DFT results

GeNi2Si3 (R-3m, #166) by r2SCAN -> shear modulus 54 GPa, Young's modulus 145 GPa
HoLi2Te4Y (01-13) surface (P-3m1, #164) by r2SCAN+rVV10 -> surface energy 0.55 J/m2
BBiHf3O16Si3 (P-4m2, #115) by HSE06 -> computed band gap with spin-orbit coupling 2.13 eV
CuLi3O8Si2Sr2 (P21212, #18) by HSE06 -> computed band gap with spin-orbit coupling 3.69 eV
Dy15O25Tl (P1, #1) by r2SCAN (remark: 4f moments left out) -> net moment 0.00 μB/atom
Zn2Ti3Nb2N4 (R-3m), (0001) surface by RPBE -> adsorption energy of O by RPBE -0.04 eV, adsorption energy of CO by RPBE -0.27 eV, adsorption energy of O less that of CO by RPBE 0.23 eV
Mg21Ta10N30 (P1) by r2SCAN -> density 7.06 g/cm³, energy above competing phases 27 meV/atom, cohesive energy 5.52 eV/atom
Na4S20W5 (P1, #1) by r2SCAN+rVV10 -> volume 23.3 Å³/atom
LaLuO3 (R-3, #148) by HSE06 -> energy of formation -3.56 eV/atom
BaSi4Sr (Pnma, #62) by the study of doping limits (r2SCAN, against HSE06's band edges) -> p-type doping limit above the valence-band top 0.01 eV, n-type doping limit below the conduction-band bottom -0.50 eV
wurtzite AlN by GW (G0W0 from r2SCAN) -> computed band gap 6.37 eV; vs experiment: band gap = 6.2 eV (wurtzite, 298 K)
Ta2N (P-31m), (10-10) surface by r2SCAN -> work function 3.42 eV
Ca2LiOs3 (P63/mmc, #194) by LDA -> bulk modulus 138 GPa
CaN2 (I4/mmm, #139) by r2SCAN -> density 2.94 g/cm³, energy above competing phases 8 meV/atom, cohesive energy 4.52 eV/atom
Rb2FeSi3O9 (P-1) by r2SCAN+U -> energy of formation -2.56 eV/atom
La3Sn2 (P4/mbm, #127) by r2SCAN -> largest atomic moment 0.20 μB, magnetisation 0.06 T, size of the spin polarisation at Fermi level 7 %, lead of parallel spins over the best other order 32 meV per magnetic atom
In3Ir (110) surface (I-4, #82) by RPBE -> adsorption energy of H by RPBE -0.39 eV, adsorption energy of S by RPBE -0.55 eV, adsorption energy of H less that of S by RPBE 0.15 eV
CoAl3O6 (Cm) by r2SCAN -> shear modulus 111 GPa, Young's modulus 282 GPa
Pd5Se2 (C2/c, #15) by r2SCAN -> net moment 0.00 μB/atom
InLaN2 (Pna21, #33) by HSEsol -> computed band gap 2.31 eV
CuLaZn (Pnma, #62) by r2SCAN -> volume 20.8 Å³/atom
TaVNi (Cmcm), (010) surface by r2SCAN (remark: on (010), next to Ta and V) -> barrier to splitting gaseous CH4 in r2SCAN 0.32 eV, barrier to splitting adsorbed CH4 in r2SCAN 0.51 eV, transition-state energy for splitting CH4 in r2SCAN 0.32 eV, energy of CH4's fragments side by side in r2SCAN -1.26 eV
BaI3In (Pnma, #62) by an estimate of Ce³⁺'s light (r2SCAN+U ΔSCF and a learned potential's force constants, scaled to measurement) -> estimated energy of Ce³⁺'s 5d-4f emission 3.08 eV
Ni6Si2Zr3 (Im-3m, #229) by r2SCAN (remark: the magnetic order is undecided) -> largest atomic moment 0.15 μB, magnetisation 0.07 T, size of the spin polarisation at Fermi level 35 %, lead of parallel spins over the best other order 3 meV per magnetic atom
CaPbMg14Te16 (P-4m2) by r2SCAN -> volume 35.2 Å³/atom
CSi (Pbca, #61) by QSGW with the vertex -> band gap by QSGW with the vertex 4.10 eV, least direct gap by QSGW with the vertex 4.47 eV; vs experiment: CSi (3C, F-43m): smallest direct gap = 5.8 eV (X5v-X1c critical point transition, assigned with band calculation, reflectivity); CSi (6H, P63mc): band gap = 3.02 eV (298 K)
Mg2Sn3O8 (P63mc) by the study of doping limits (r2SCAN, against HSE06's band edges) -> n-type doping limit below the conduction-band bottom -0.27 eV, p-type doping limit above the valence-band top 2.08 eV, lower doping limit -0.27 eV
Ti5CoSb2 (I4/mcm), (100) surface by r2SCAN -> adsorption energy of F by r2SCAN -2.85 eV
Zr3TaN4 (P4/mmm) by PBEsol -> volume 11.4 Å³/atom
CaCu2Y2 (P4/mbm, #127) by r2SCAN -> density 4.72 g/cm³, energy above competing phases 102 meV/atom, cohesive energy 3.71 eV/atom, states at Fermi level 1.11 per eV per atom
AlCsTe2 (I-42d, #122) by r2SCAN+rVV10 -> shear modulus 11 GPa, Young's modulus 28 GPa
Cl5HTi3 (Cm, #8) by rev-vdW-DF2 -> density 3.29 g/cm³